- CsSnF$_{3}$ (#221): PET-MAD-S 1.6 (machine-learned potential) polycrystalline shear modulus in the Voigt-Reuss-Hill approximation 19.45 GPa, VRH Young's modulus 51.60 GPa, elastic constant C$_{11}$ 97.14 GPa, elastic constant C$_{12}$ 25.75 GPa, elastic constant C$_{44}$ 12.64 GPa, Poisson's ratio from the Hill-averaged bulk and shear moduli 0.326
- SnSi$_{7}$C$_{8}$ (#8), (001)-plane biaxial strain: +1%: DFT (PBEsol) longest Sn–neighbour distance in the first coordination sphere 2.140 Å, strain along the (001) plane normal -0.310 %
- delta′-LiAl$_{3}$: DFT (PBE) lowest optical phonon frequency at Γ (imaginary shown as negative) 207.9 cm⁻¹
- InGa2AlP4 (Amm2): DFT (PBEsol) lowest optical phonon frequency at Γ (imaginary shown as negative) 60.32 cm⁻¹, mean electronic dielectric constant ε$_{∞}$ 10.24, static refractive index n(0) averaged over directions 3.200
- LaPtInSi2 (Pmm2), -1% uniaxial strain along [100]: DFT (PBE) V/N 20.5 Å³ per atom
- SnF$_{4}$ (#139), (001)-plane biaxial strain: -0.8%: rev-vdW-DF2 electron effective mass m* 0.58 mₑ
- Ca$_{2}$In$_{3}$As$_{3}$ (#99), under uniaxial strain of +1% in the [110] direction: SevenNet-l3i5 (machine-learned potential) total energy per atom referenced to zero strain 0.095 meV/atom, uniaxial stress (tension positive) 0.113 GPa
- In$_{2}$GaAlP$_{4}$ (#6): hybrid DFT (HSE06) computed electronic band gap 1.93 eV [measured: Al0.25Ga0.25In0.5P (alloy, F-43m): band gap 2.25 eV (disordered alloy, at direct-indirect crossover composition)]
- TiNi$_{3}$GeSi$_{3}$ (#6): DFT (PBE) E$_{form}$ -0.35 eV atom⁻¹
- Si$_{4}$GeSn$_{3}$ (#160): DFT (PBEsol) E$_{form}$ 0.16 eV atom⁻¹
- 1T-SnS$_{2}$, (0001)-plane biaxial strain: -2.4%: PBE+D3(BJ) ε(0) 14.3 [measured: unstrained SnS2 (P-3m1): static permittivity 6.2 (along c, infrared reflectivity)]
- cubic PdSe$_{2}$: DFT (r2SCAN) N(E) within ~0.4 eV of E$_{F}$ 0.566 states/eV per atom
- NaCl-type HfB: DFT (PBE) N(E) within ~0.2 eV of E$_{F}$ 0.559 states/eV per atom, average band velocity magnitude at E$_{F}$ 6.720 10⁵ m/s
- wurtzite CuI (P63mc): DFT-LDA lowest optical phonon frequency at Γ (imaginary shown as negative) 37.44 cm⁻¹
- MgIn2Se4 (R-3m): MACE-MPA-0+D3(BJ) (machine-learned potential) V/N 27.3 Å³ per atom
- YScB$_{2}$N$_{4}$ (#123): DFT (PBEsol) N(E) within ~0.2 eV of E$_{F}$ 0.251 states/eV per atom